First-principles data

- tetragonal ordered Ga0.5Al0.5Sb in P-4m2, Bi-for-Al substitution, alloy with ordered site occupancies: HSE d_min(Bi–Sb), q = +2 2.88 Å, Δr(Bi) from the lattice site, q = +2 0.02 Å
- rhombohedral antimony telluride, bismuth incorporated on the tellurium sublattice (Bi(Te)), at the 6c position, 3 × Sb at ⟨d⟩ = 3.00 Å: DD-RSH-CAM d_min(Bi–Sb), q = -1 3.02 Å, Δr(Bi) from the lattice site, q = -1 0.36 Å